Calculated properties

Q: What does LAK on r2SCAN geometries give for an O atom (bonded to 3 In; 3.40 Å from the defect) at interstitial H (charge -1; as a hydroxyl; nearest metals In at 2.5 Å, Zn at 2.5 Å, In at 2.8 Å, Ga at 2.9 Å and In at 3.0 Å) in a-InGaZnO₄ at a low density of 4.75 g/cm³ (remark: such values missed their lab check; a learned potential made the glass; metals trap two of the electrons, and in HSE06 such forms are almost never as stable as charge +1)?
A: The ¹⁷O C_Q is 4.94 MHz.

Q: What does DFT-r2SCAN give for an O atom (bonded to 3 In and 1 Ga; 2.93 Å from the defect) at an O vacancy holding one H (charge +1; as H on metal; the missing O was bonded to 3 In and 1 Ga; nearest metals Ga at 2.0 Å, In at 2.3 Å, In at 2.4 Å, In at 2.5 Å and In at 2.9 Å) in amorphous In-Ga-Zn oxide (In:Ga:Zn = 3:1:1) (remark: such values missed their lab check; a learned potential made the glass)?
A: The ¹⁷O C_Q is 2.50 MHz and the quadrupolar asymmetry parameter ηQ is 0.69.

Q: What does LAK on r2SCAN geometries give for an O atom (bonded to 3 In and 1 Zn; 3.33 Å from the defect) at interstitial H (charge -1; as H on metal; nearest metals In at 1.9 Å, In at 2.3 Å, In at 2.9 Å, Ga at 3.1 Å and Ga at 3.4 Å) in amorphous phase of In-Ga-Zn-O with 10:1:1 cation stoichiometry (remark: such values missed their lab check; a learned potential made the glass; usually not the lowest form at this charge)?
A: The ¹⁷O C_Q is -0.75 MHz.

Q: What does DFT-r2SCAN give for an O atom (bonded to 2 In and 1 Zn; 3.80 Å from the defect) at interstitial H (charge -1; as a hydroxyl; nearest metals In at 2.6 Å, Zn at 2.7 Å, In at 2.7 Å, In at 2.7 Å and In at 2.8 Å) in amorphous In-Ga-Zn oxide (In:Ga:Zn = 2:1:2) (remark: such values missed their lab check; a learned potential made the glass; it may ionize in a larger cell; metals trap two of the electrons, and in HSE06 such forms are almost never as stable as charge +1; includes a lasting rearrangement of the glass; the sign means little, as η is near 1)?
A: The ¹⁷O C_Q is -4.56 MHz and the quadrupolar asymmetry parameter ηQ is 0.95.